DFT results

compound	space group	functional	remark	formation enthalpy [eV atom⁻¹]
BiSbTe<sub>3</sub>	R3m	LDA	doubtful: it includes the strain energy of another functional's geometry	-0.2
AlNbO4	Pmn21	LAK	doubtful: it includes the strain energy of another functional's geometry	-2.8
NaBiS2	I41/amd	LDA	-	-0.8
MgZn<sub>4</sub>SSe<sub>4</sub>	Imm2	PBEsol	-	-0.8
Ge2BiGa3S8	C222	r²SCAN	doubtful: it includes the strain energy of another functional's geometry	-0.3
AuInTe<sub>2</sub>	P3m1	PBEsol	-	-0.1
SrCd2PAs	P4mm	PBEsol	-	-0.5
Ru<sub>2</sub>CoNiSi<sub>8</sub>	P4mm	r²SCAN	doubtful: it includes the strain energy of another functional's geometry	-0.3